With PET-MAD-S 1.6 (machine-learned potential), we obtain for Zn5HgSSe5 in R3 an average volume per atom of 23.2 Å³ per atom.

With DFT (LDA), we obtain for orthorhombic B₂PN in Amm2, No. 38 an average volume per atom of 11.8 Å³ per atom.

Calculations on monoclinic WVS₄ in Cm, No. 8 with vdW-DF-cx yield an average volume per atom of 17.1 Å³ per atom.

Calculations on rhombohedral AgCu₂Bi₄ in R3̄m, No. 166 (at 1.5 gigapascals) with DFT (PBEsol) yield an average volume per atom of 23.4 Å³ per atom.